Calculated properties

* gas-phase Pt(acac)2 + CH3 -> Pt(CH3C(O)CHC(CH2)O)(acac) + CH4, acac: acetylacetonate: ωB97M-V//ωB97X-D3(BJ) (remark: this method missed its lab check on activation energies) enthalpic barrier at 298 K from infinitely separated reactants along the doublet reaction path 39.9 kJ/mol
* surface reaction MoH2_ads → MoH_ads + H_ads on tetragonal MoSi2(110) terminated by both Mo and Si atoms: optB88-vdW//rev-vdW-DF2 (remark: this method puts whole depositions too far uphill) reaction energy with each species adsorbed separately 0.76 eV
* AlN (aluminum nitride) (P6_3mc), brittle cleavage along a (10-10) sheet of Zn solutes occupying Al lattice sites, wurtzite, 1.62 Zn atoms/nm² (1 per 4 primitive surface cells), charge-neutral supercell, cleaved across an interlayer spacing of 1.79 Å, both faces terminated by Al and N: r2SCAN unrelaxed cleavage energy at full separation 5.561 J/m²
* near-interface O vacancy in polar-face SiO2/4H-SiC interface model 4, 5.1 Å into the amorphous SiO2 from interface 1, the Si face, (0001), of 4H-SiC against SiO2, total charge 0, reaction: Si-Si + a free H atom → Si• + H-Si, or a bridge of H: HISS (remark: one path at one site in one model; not checked against measurements) barrier for the forward reaction 0.06 eV, reverse barrier 2.53 eV, energy of the final state relative to the initial state -2.47 eV